DFT results

- MnNiRh2 (I-4m2): r2SCAN meta-GGA unsigned quadrupole coupling constant (QCC) of Ni 1.66 MHz, highest pure quadrupole resonance frequency of nickel 0.828 MHz
- Ac2ScGaO6 (Fm-3m): r2SCAN meta-GGA first-neighbor distance r(Ga–O) 1.96 Å, first-neighbor distance r(Sc–O) 2.05 Å, first-neighbor distance r(Ac–O) 2.84 Å
- SrCo2Ga9 (P6/mmm): r2SCAN meta-GGA volume 17 Å³/atom
- TlLu(SeO4)2 (P-3m1): r2SCAN shifted to the HSE06 gap n_⊥c (λ = 589 nm) 1.72, n_c(589 nm) 1.75
- Na2SiP2 (Ibam): r2SCAN meta-GGA formation energy -0.5 eV/atom
- C5H9NO6S (P-1): r2SCAN+rVV10 splitting of the top two valence bands 0.03 eV
- BiTi8O7 (Cmmm): r2SCAN meta-GGA worst-axis ρ_0λ 70.5 ×10⁻¹⁶ Ω m², current spin polarisation P 8 %
- Mg6CoIn2 (P-62m): r2SCAN meta-GGA average atomic basin volume of magnesium from Bader analysis 8.1 Å3, average atomic basin volume of cobalt from Bader analysis 46.9 Å3, average atomic basin volume of indium from Bader analysis 45.4 Å3